Simulation summary

| crystal | space group | case | theory | remark | result |
|---|---|---|---|---|---|
| bare Cu(111) surface | - | Si atom (bonded to 2 H, and to 2 Cu of the surface) of intact adsorbed SiH2I2, coverage 1.14 per nm² | r2SCAN+rVV10 | partly dissociated, with a bond stretched by over 18%; at best metastable, as a reacted form is lower | length of the Si–H bond 1.49 angstrom; minimum Si–Cu bond distance to the substrate 2.37 angstrom; longest Si–Cu bond length to the surface 2.38 angstrom; height z (z = 0 at the top heavy atom of the adsorbate-free surface) 2.1 angstrom |
| α-Al2O3 | R-3c | Si on Al's site next to interstitial H, charge 0, C1 symmetry | PBEsol at r2SCAN's lattice | the structure may be metastable in r2SCAN | Si-H bond distance at the defect site 1.421 angstrom |
| bare C54-phase TiSi₂(001) | - | Si atom (bonded to 2 H and 2 I) of intact adsorbed SiH2I2, coverage 0.64 per nm² | r2SCAN+rVV10 | the thin slab distorts; the surface is metastable, as it has a lower form; at best metastable, as a reacted form is lower | length of the Si–H bond 1.48 angstrom; length of the Si–I bond 2.50 angstrom; height z (z = 0 at the top heavy atom of the adsorbate-free surface) 3.6 angstrom |
| bare Ru(0001) | - | Si atom (bonded to H, and to 3 Ru of the surface) of intact adsorbed SiH2, coverage 0.99 per nm² | r2SCAN+rVV10 | partly dissociated, with a bond stretched by over 18%; at best metastable, as a reacted form is lower | length of the Si–H bond 1.49 angstrom; minimum Si–Ru bond distance to the substrate 2.36 angstrom; longest Si–Ru bond length to the surface 2.39 angstrom; height z (z = 0 at the top heavy atom of the adsorbate-free surface) 1.8 angstrom |
| β-Si₃N₄(0001) surface with 6.0 NH₂ and 6.0 NH groups per nm² | - | Si atom (in Cl2HSi; bonded to H and 2 Cl, and to N of the surface) of the adsorbed product of the step N-H* + SiHCl3 → N-SiHCl2* + HCl, coverage 0.67 per nm² | r2SCAN+rVV10 | the product may have lower forms | length of the Si–H bond 1.47 angstrom; shortest Si-Cl bond distance 2.06 angstrom; d_max(Si–Cl) 2.07 angstrom; d(Si–N_surf) 1.67 angstrom; height z (z = 0 at the top heavy atom of the adsorbate-free surface) 1.6 angstrom |
| (2×1)-reconstructed Si(100) surface with each dimer atom capped by one H | - | surface Si atom (bonded to H and 2 Si, and to Ru of the adsorbate; 0.4 Å above the adsorbate-free surface's top heavy atom) beside the adsorbed product of the step Si-H* + RuCp2 → Si-Ru(C5H5)* + CpH, coverage 0.85 per nm² | r2SCAN+rVV10 | the product may have lower forms | length of the Si–H bond 1.51 angstrom; Si-Si bond length (min) 2.39 angstrom; upper end of the Si–Si bond-length range 2.41 angstrom; Si–Ru bond length to the adsorbate 2.37 angstrom |
| bare, unpassivated (110) NiAl | - | Si atom (in H7NSi3; bonded to 3 H and N) of reacted trisilylamine (split into H7NSi3 (on Al and Ni) and 2 × H (on Ni)), coverage 1.08 per nm² | r2SCAN+rVV10 | other products may be lower | length of the Si–H bond 1.48 angstrom; length of the Si–N bond 1.77 angstrom; height z (z = 0 at the top heavy atom of the adsorbate-free surface) 3.2 angstrom |
| α-cristobalite SiO2(101) with 4.9 single silanols per nm² | - | Si atom (in C4H12NSi; bonded to 2 H and N, and to O of the surface) of the adsorbed product of the step O-H* + SiH2(NEt2)2 → O-SiH2(NEt2)* + HNEt2, coverage 0.61 per nm² | r2SCAN+rVV10 | the product may have lower forms | length of the Si–H bond 1.48 angstrom; length of the Si–N bond 1.75 angstrom; d(Si–O_surf) 1.63 angstrom; height z (z = 0 at the top heavy atom of the adsorbate-free surface) 1.6 angstrom |
| OH-terminated amorphous HfO₂ (6.7 OH nm⁻²) | - | Si atom (bonded to H and 3 C) of intact adsorbed SiHMe3, coverage 0.84 per nm² | r2SCAN+rVV10 | one small patch, and a learned potential made the glass | length of the Si–H bond 1.50 angstrom; shortest Si-C bond distance 1.86 angstrom; d_max(Si–C) 1.87 angstrom; height z (z = 0 at the top heavy atom of the adsorbate-free surface) -0.2 angstrom |
| bare Pnma-NiSi(010) (shortest cell edge along b) | - | surface Si atom (bonded to H, 4 Ni and Si; 0.1 Å above the adsorbate-free surface's top heavy atom) beside reacted H2S (split into SH (on Si) and H (on Si)), coverage 0.89 per nm² | r2SCAN+rVV10 | the thin slab distorts; the surface is metastable, as it has a lower form; other products may be lower | length of the Si–H bond 1.50 angstrom; shortest Si-Ni bond distance 2.27 angstrom; d_max(Si–Ni) 2.45 angstrom; d_Si-Si 2.48 angstrom |
| bare Ir(111) surface | - | Si atom (in SiH; bonded to H, and to 3 Ir of the surface) of reacted SiH4 (split into SiH (on Ir) and 3 × H (on Ir)), coverage 0.98 per nm² | r2SCAN+rVV10 | other products may be lower | length of the Si–H bond 1.48 angstrom; minimum Si–Ir bond distance to the substrate 2.28 angstrom; longest Si–Ir bond length to the surface 2.32 angstrom; height z (z = 0 at the top heavy atom of the adsorbate-free surface) 1.8 angstrom |
| hydrogen-passivated Si₀.₅Ge₀.₅(100)-2×1 surface (one H on each dimer atom) | - | surface Si atom (bonded to H, Si and Ge, and to C of the adsorbate; level with the adsorbate-free surface's top heavy atom) beside reacted ZnEt2 (split into C2H5Zn (on Ge) and C2H5 (on Si)), coverage 0.82 per nm² | r2SCAN+rVV10 | one random arrangement of the alloy; other products may be lower | length of the Si–H bond 1.50 angstrom; d_Si-Si 2.36 angstrom; length of the Si–Ge bond 2.39 angstrom; Si–C bond length to the adsorbate 1.89 angstrom |